Calculated properties

MgB2C2 in Pnnm, at 10 GPa
functional: DFT (r2SCAN)
volume: 8.5 Å³ per atom

Ru5Al3 in P-6m2
functional: PBEsol+SOC
density of states within about 0.2 eV of the Fermi level: 0.701 states/eV per atom

CaAg3Ga2 in Cmmm, +1% biaxial strain in the (001) plane
functional: MACE-MPA-0 (machine-learned potential)
volume: 20.5 Å³ per atom

HfTiSn2 in P4/mmm
functional: DFT (PBEsol)
density of states within about 0.2 eV of the Fermi level: 0.570 states/eV per atom
mean Fermi velocity: 4.386 10⁵ m/s
Drude plasma energy (mean over directions): 4.668 eV
Drude plasma energy (in the basal plane): 4.865 eV
resistivity times mean free path, ρλ (mean over directions): 13.68 10⁻¹⁶ Ω m²
resistivity times mean free path, ρλ (in the basal plane): 12.86 10⁻¹⁶ Ω m²

D1a WNi4, -1.2% uniaxial strain along [110]
functional: DFT (r2SCAN)
lattice constant c: 3.539 Å
density: 12.29 g/cm³
mean distance to the nearest neighbour: 2.500 Å
shortest distance from W to its first shell of neighbours: 2.511 Å
longest distance from W to its first shell of neighbours: 2.539 Å
mean transverse strain: 0.428 %
experiment: unstrained WNi4 (D1a, I4/m): a = 5.74, c = 3.56 Å

NbVInC in P-3m1
functional: DFT (r2SCAN)
resistivity at 300 K: 54.7 μΩ cm

Li3Rh6SiGe2 in Immm
functional: r2SCAN+rVV10
density of states within about 0.4 eV of the Fermi level: 0.245 states/eV per atom
energy of mixing from LiRh2Ge and LiRh2Si in the Fm-3m structure: 1.857 meV/atom

LaAu2Zn2 in I4/mmm, +1% uniaxial strain along [001]
functional: WC
volume: 20.5 Å³ per atom

GaAlS2Se in Cm, +2.4% uniaxial strain along [010]
functional: DFT (r2SCAN)
lattice constant a: 12.41 Å
lattice constant b: 3.838 Å
lattice constant c: 5.406 Å
density: 3.406 g/cm³
mean distance to the nearest neighbour: 2.264 Å
shortest distance from S to its first shell of neighbours: 2.181 Å

NaHS in I4/m, -1.2% biaxial strain in the (001) plane
functional: GW (G₀W₀@r2SCAN)
calculated smallest direct gap: 5.048 eV

ScFePt2 in C2/m
functional: HISS
density of states within about 0.4 eV of the Fermi level: 0.238 states/eV per atom
spin polarisation near the Fermi level: -30.78 %
largest spin moment on one atom: 3.461 μB

ScNi4Cu in F-43m, at 2 GPa
functional: mBEEF
volume: 12.1 Å³ per atom

BaTa2As2O11 in R-3m, -1.2% biaxial strain in the (11-20) plane
functional: evGW@r2SCAN
calculated smallest direct gap: 5.686 eV

MgCN2 in R-3m
functional: DFT (LDA)
calculated band gap: 3.69 eV

Ta2NbWRu2 in Cmmm, +1.5% uniaxial strain along [001]
functional: r2SCAN+SOC
density of states within about 0.2 eV of the Fermi level: 0.619 states/eV per atom

GaIn2As2Sb in P3m1
functional: DFT (r2SCAN)
lowest optical phonon at the zone centre (negative if imaginary): 35.89 cm⁻¹
mean lattice thermal conductivity at 300 K: 9.879 W/(m K)
lattice thermal conductivity across the c axis at 300 K: 10.20 W/(m K)
lattice thermal conductivity along the c axis at 300 K: 9.228 W/(m K)
mean lattice thermal conductivity at 300 K with a single isotope of each element: 9.931 W/(m K)

BaMgPO4F in C2/c
functional: PBEsol0
elastic Debye temperature: 373.1 K

V3MoS5Se3 in P3m1, on the lattice of W3MoS5Se3
functional: PBEsol+DMFT
calculated band gap: 0.00 eV

Cs2SrF4 in I4/mmm
functional: hybrid DFT (HSE06)
calculated band gap: 7.60 eV

Sr4PtPd in C2/m, on the lattice of Ba4PtPd
functional: DFT (PBEsol)
remark: without LO-TO splitting
highest zone-center phonon frequency: 117 cm⁻¹

InGaSSe in R3m, -1% biaxial strain in the (0001) plane
functional: vdW-DF3-opt1
volume: 24.6 Å³ per atom

ZnAlBO4 in I-4, -0.8% biaxial strain in the (001) plane
functional: r2SCAN+D4
lowest optical phonon at the zone centre (negative if imaginary): 189.1 cm⁻¹
mean electronic relative permittivity: 2.964
long-wavelength refractive index (mean over directions): 1.722
birefringence (extraordinary less ordinary index): -0.002

RbCs4AuP2 in R-3m
functional: HSE03
calculated band gap: 1.11 eV

Sb2S in P4/nmm
functional: r2SCAN+D3(BJ)
density: 5.821 g/cm³
mean distance to the nearest neighbour: 2.801 Å
lattice constant a: 3.556 Å
lattice constant c: 12.44 Å
mean distance from the Sb site to its first shell of neighbours: 3.387 Å

PbGe2Te3 in Cm, +2% biaxial strain in the (001) plane
functional: SevenNet-0 (machine-learned potential)
energy relative to the unstrained cell: 1.681 meV/atom
mean in-plane stress, positive in tension: 0.320 GPa

CdZn3O4 in R3m, -1.6% biaxial strain in the (11-20) plane
functional: Hartree-Fock
volume: 13.0 Å³ per atom

BaNiPF in P4/nmm
functional: BEEF-vdW
density of states within about 0.2 eV of the Fermi level: 0.428 states/eV per atom

RbK3Zn2Se4 in Cm
functional: DFT (PBEsol)
static dielectric constant: 8.8

Ge3P4 in Fd-3m
functional: WC
density of states within about 0.4 eV of the Fermi level: 0.499 states/eV per atom

Mg2Lu3In in P-3m1
functional: DFT (r2SCAN)
density: 7.608 g/cm³
mean distance to the nearest neighbour: 3.138 Å
lattice constant a: 5.208 Å
lattice constant c: 6.395 Å
mean distance from Lu to its 8 nearest neighbours: 3.193 Å

K2BaMo2O8 in R-3m, +2% uniaxial strain along [1-100]
functional: DFT (r2SCAN)
energy relative to the unstrained cell: 0.826 meV/atom
uniaxial stress, positive in tension: 0.777 GPa

BaFeRhP2 in I-4m2, +1% uniaxial strain along [001]
functional: DFT (PBEsol)
remark: without LO-TO splitting
highest zone-center phonon frequency: 404 cm⁻¹